DFT results

PW91 gives a two-dimensional crystal of SnGeS2 a theoretical widest gap in the density of states around EF of 1.066 eV and a theoretical HOMO-LUMO energy gap ΔEHL of 1.066 eV.
rev-vdW-DF2 gives HZO (HfZrO4) (C2/m) a theoretical band gap of 4.08 eV.
SevenNet-l3i5 (machine-learned potential) gives the point defect Ti(Nb) in tantalum niobium carbide (TaNbC2) (P4/mmm) (site fraction 1/8) a ΔE_sub of -1.10 eV.
SCAN predicts that a neutral As vacancy (5-fold site) in Zr2As3Se (P4mm) (24-atom cell, from the pure elements) (remark: doubtful: it includes the strain energy of another functional's geometry) has a defect formation energy of 2.52 eV.
DFT (PBEsol) predicts that In2BaSiGe (100) (I4mm) (9.2 Å thick layer) has a surface energy γ of 0.56 J/m².
MS2 predicts that the (10-10) surface of wurtzite CdSe (P63mc) (11.4 Å film) (remark: doubtful: it includes the strain energy of another functional's geometry) has a surface energy γ of 0.29 J/m².
DFT (PBEsol) gives SiGe (100) (Imm2) (slab thickness 7.9 Å, H-passivated) a conduction band minimum below the vacuum level of 3.46 eV.
DFT (PBE) gives NiAs-type chromium monotelluride (10-10) (P63/mmc) (10.5 Å thick layer) (remark: doubtful: it includes the strain energy of another functional's geometry) a surface energy γ of 0.40 J/m².
DFT (PBEsol) predicts that the (100) surface of PtPdSi (I-4m2) (6.0 Å film) has a theoretical band gap of 0.00 eV.
DFT (PBE) predicts that AlB3N2As2 (Imm2) has an electronic DOS in a window of about ±0.4 eV centered on the Fermi energy of 0.049 states/eV per atom.
DFT (PBE) predicts that the (010) surface plane of chromium titanium zirconium nitride (CrTiZrN3) (Imm2) (6.6 Å thick layer) has a workfunction of 3.02 eV.
LDA (VWN) gives the (111) surface plane of nickel (Ni) (Fm-3m) (6.1 Å thick layer) an electronic DOS in a window of about ±0.2 eV centered on the Fermi energy of 2.039 states/eV per atom, a spin polarization ratio near the Fermi energy of -83.22 % and a highest spin magnetic moment among all atomic sites of 0.712 Bohr magnetons.
MACE-MPA-0 (machine-learned potential) predicts that Pb4TeSSe2 (I4/mmm) has a VRH shear modulus G of 20.36 GPa, a VRH Young's modulus of 52.70 GPa, a maximum zone-centre vibrational frequency of the computational cell of 181.3 cm⁻¹, an isotropic Poisson ratio (VRH) of 0.294, a longitudinal sound speed in the polycrystalline material of 3.012 km/s and a transverse elastic wave velocity in the polycrystal of 1.628 km/s.
LAK predicts that the neutral point defect V(Ti) (site 3 of 4) in hafnium tantalum titanium silicide (Hf3TaTi4Si8) (Pm) (vs. pure elements, 32 atoms/cell) (remark: doubtful: it includes the strain energy of another functional's geometry) has a defect formation energy of 3.17 eV.
DFT (PBE) gives MnP-type palladium monosilicide (001) (Pnma) (6.2 Å thick layer) a surface energy γ of 1.48 J/m².
DFT (PBEsol) predicts that the (11-20) surface plane of gold indium selenide (AuInSe2) (R3m) (4.3 Å thick layer) has a theoretical minimum direct band gap of 1.781 eV.
DFT (PBEsol) predicts that β-tridymite SiO2 (P63/mmc) has a cell parameter a of 5.286 Å, a length of lattice vector c of 8.626 Å, a theoretical density of 1.912 g cm⁻³, an average nearest-neighbor distance of 1.618 Å and a mean interatomic distance between silicon and its 4 nearest neighbouring atoms of 1.618 Å. As measured, SiO2 (P63/mmc) has a = 5.04, c = 8.24 Å (β-tridymite, high-temperature phase) and a density of 2.2 g/cm³ (high tridymite, given as specific gravity).
DFT (PBEsol) predicts that the neutral point defect V(In) in indium aluminum antimonide (InAlSb2) (Pmn21) (vs. pure elements, 32 atoms/cell) has a defect formation energy of 2.16 eV.
DFT (PBEsol) gives zinc-blende SiSn (110) (slab thickness 6.4 Å, H-passivated) a conduction band minimum below the vacuum level of 3.38 eV.
WC predicts that the (0001) surface plane of hafnium monocarbide (HfC) (P63/mmc) (7.0 Å thick layer) (remark: doubtful: it includes the strain energy of another functional's geometry) has a surface energy γ of 1.82 J/m². When HfC (phase not stated) is measured, the mean surface energy is 1.825 J/m² (1773 K, multiphase equilibrium).
RPBE gives intermetallic ZrCrRu2 (110) (P4/mmm) (4.5 Å thick layer) a magnetization M of 0.51 μB per atom.
DFT (PBEsol) predicts that potassium chromium disulfide (KCrS2) (R-3m) has a cell parameter a of 3.608 Å, a length of lattice vector c of 20.85 Å, a theoretical density of 3.290 g cm⁻³, an average nearest-neighbor distance of 2.579 Å and a separation of the closest pair of atoms of 2.416 Å. As measured, it has a = 3.62, c = 21.2 Å (F5_1 type).
DFT (r2SCAN) gives a two-dimensional crystal of manganese phosphorus trisulfide (MnPS3) (remark: not the ground state) a highest spin magnetic moment among all atomic sites of 4.357 Bohr magnetons.
DFT (PBEsol) predicts that the (001) surface of HfTa2Si6 (C222) (19.9 Å film) has a workfunction of 4.25 eV.
DFT-LDA predicts that intermetallic Ba2SrHg3 (P-3m1) has an electronic DOS in a window of about ±0.4 eV centered on the Fermi energy of 0.698 states/eV per atom.
DFT (r2SCAN) gives the point defect Cu(Pt) in tetragonal platinum monoxide (site fraction 1/16) a ΔE_sub of -1.35 eV.
DFT (PBE) predicts that Bi substituting for Se (site 1 of 4) in SnPtS2Se2 (P3m1) (1 in 12) has a theoretical HOMO-LUMO energy gap ΔEHL of 0.000 eV.
HSE06@PBE predicts that Al5PAs4 (010) (Cm) (4.0 Å thick layer) has a theoretical band gap of 2.68 eV.
revPBE+D3(BJ) gives the (11-20) surface of In3Al2As2Sb3 (R3m) (4.4 Å film) a conduction band minimum below the vacuum level of 3.39 eV.
DFT (r2SCAN) predicts that the (110) surface of Li3Cl2I (I4/mmm) (13.7 Å film) (remark: doubtful) has a conduction band minimum below the vacuum level of 1.00 eV.
DFT (PBEsol) gives YGe2NbO8 (I-4) a cell parameter a of 4.863 Å and a length of lattice vector c of 10.69 Å.
DFT-LDA predicts that the point defect As(Sn) in intermetallic AuSn4 (C2/c) (site fraction 1/24) has an electronic DOS in a window of about ±0.4 eV centered on the Fermi energy of 0.420 states/eV per atom.